Computed values

* Ge, complex of a substitutional N impurity and a substitutional Si impurity (NGe–SiGe), at the measured lattice, charge 0, spin 1/2, about Cs symmetry, nucleus: Ge with 4 Ge at 2.45 Å, 6.16 Å from the atom with the most spin: DD-PBE0 on HSE06 geometries (remark: the isotropic part lacks core polarization) a_iso(⁷³Ge) -10.4 MHz, ⁷³Ge dipolar hyperfine constant T (A∥ = a_iso + 2T) -1.02 MHz